According to LAK on r²SCAN geometries, a Ga atom (with a share of the trapped electrons; neighbours O at 1.87, 1.87 and 1.91 Å; nearest metal Ga at 2.41 Å; 1.45 Å from the defect) at an O vacancy (charge 0; the missing O was bonded to 2 Ga and 1 Zn; nearest metals Ga at 1.4 Å, Ga at 1.6 Å, Zn at 2.3 Å, Ga at 2.8 Å and Ga at 3.2 Å) in amorphous gallium-zinc oxide (5:1 Ga:Zn) (remark: such values missed their lab check; a learned potential made the glass; the sign means little, as η is near 1) has a ⁷¹Ga QCC (C_Q) of 15.6 MHz and an electric-field-gradient (EFG) asymmetry η of 1.